We ran r2SCAN+rVV10 on MnTe2S6 in C2/m and found that its mean electron effective mass is 2.30 m_e.